First-principles data

1. amorphous In-Zn oxide (In:Zn = 2:1), metal with a share of the trapped electrons at an O vacancy holding one H (charge -1; with two electrons trapped on metals): r²SCAN (remark: such values missed their lab check; a learned potential made the glass; most sites may ionize in a larger cell; some sites aren't minima in HSE06; some sites include a lasting rearrangement of the glass; most sites are probably less stable than at charge +1) average absolute value of e²qQ/h (C_Q) for ⁶⁷Zn at 5 such sites occupied by zinc 20.3 MHz, minimum absolute nuclear quadrupole coupling constant C_Q of zinc-67 among 5 sites where that atom is zinc 10.8 MHz, highest absolute value of C_Q(⁶⁷Zn) across 5 Zn-occupied sites 29.0 MHz, ⁶⁷Zn C_Q magnitude std. dev. (1σ, 5 Zn sites) 8.2 MHz